Task: estimate the r2SCAN+U result for PtTiF₄ (Pmma).
Answer: largest atom-resolved magnetic moment 0.59 μB, magnetization 0.07 T, abs((N_↑ − N_↓)/(N_↑ + N_↓)) at EF 86 % and energy by which FM order is favored over the best competing order 6 meV per magnetic atom

Q: What does r2SCAN give for Sr₂RuO₆I (P4/nmm) (remark: the magnetic order is undecided)?
A: The largest atom-resolved magnetic moment is 0.78 μB, the magnetization is 0.07 T, the abs((N_↑ − N_↓)/(N_↑ + N_↓)) at EF is 2 % and the energy by which FM order is favored over the best competing order is 2 meV per magnetic atom.